According to PET-OMat-S (machine-learned potential), orthorhombic Sc3NiCu2 [Cmmm] (-1.5% biaxial strain in the (001) plane) has a cell volume per atom of 16.5 Å3/atom. At the PET-OMat-S (machine-learned potential) level, tetragonal KAlF2Cl2 [P4/mmm] shows a lowest zone-center optical phonon frequency (negative if imaginary) of 101.4 cm^-1. At the MACE-MPA-0 (machine-learned potential) level, triclinic CsB3S5 [P1] shows a Voigt–Reuss–Hill shear modulus of 11.14 GPa, a Young's modulus (Voigt–Reuss–Hill average) of 28.78 GPa, a VRH Poisson's ratio of 0.292, a polycrystalline longitudinal sound velocity of 3.928 km s⁻¹, a transverse acoustic velocity v_T in polycrystalline form of 2.128 km s⁻¹ and a Debye temperature from elastic wave velocities of 243.7 K. At the DFT (PBEsol) level, Cu5Al3 [Cmmm] shows a lowest zone-center optical phonon frequency (negative if imaginary) of 65.32 cm^-1.